Computed values

DFT (r2SCAN) run on PtBaSi3 (space group I4mm) finished: lowest q = 0 optical phonon frequency ν_opt (minus sign if imaginary) = 117.6 cm^-1
DFT (LDA) run on zirconium silicon telluride (space group P4/nmm), +1% biaxial strain in (100), no Poisson relaxation finished: lowest q = 0 optical phonon frequency ν_opt (minus sign if imaginary) = 84.17 cm^-1
r2SCAN+rVV10 run on titanium(IV) sulfide (space group P-3m1) finished: lowest q = 0 optical phonon frequency ν_opt (minus sign if imaginary) = 136.0 cm^-1
rigid-ion Morse (force field) run on ZnO (space group F-43m), -1.5% biaxial strain in the (111) plane finished: lowest q = 0 optical phonon frequency ν_opt (minus sign if imaginary) = 491.2 cm^-1
PET-MAD-S 1.6 (machine-learned potential) run on 4H-germanium, strained +5.4% in shear between [1-100] and [11-20] finished: lowest q = 0 optical phonon frequency ν_opt (minus sign if imaginary) = 48.08 cm^-1
PET-OMAD-S (machine-learned potential) run on In7As3Sb4 (space group Cm) finished: lowest q = 0 optical phonon frequency ν_opt (minus sign if imaginary) = 33.94 cm^-1
MACE-MPA-0 (machine-learned potential) run on HgPbSe2 (space group R-3m) finished: lowest q = 0 optical phonon frequency ν_opt (minus sign if imaginary) = 30.84 cm^-1
DFT-PBE run on ZnPb (space group Pmma) finished: lowest q = 0 optical phonon frequency ν_opt (minus sign if imaginary) = 34.05 cm^-1
MACE-MPA-0+D3(BJ) (machine-learned potential) run on SnTiCa2O6 (space group Fm-3m) finished: lowest q = 0 optical phonon frequency ν_opt (minus sign if imaginary) = -229.6 cm^-1
DFT-PBEsol run on CuAu-I-type Ga2AsSb, +3% biaxial strain in (001), no Poisson relaxation finished: lowest q = 0 optical phonon frequency ν_opt (minus sign if imaginary) = 63.90 cm^-1
MACE-MPA-0 (machine-learned potential) run on ruthenium diboride (space group Pmmn), uniaxial [001] strain of -1% finished: lowest q = 0 optical phonon frequency ν_opt (minus sign if imaginary) = 150.3 cm^-1
DFT (LDA) run on SiTi (space group Fm-3m), -1.5% biaxial strain in (001), no Poisson relaxation finished: lowest q = 0 optical phonon frequency ν_opt (minus sign if imaginary) = 419.5 cm^-1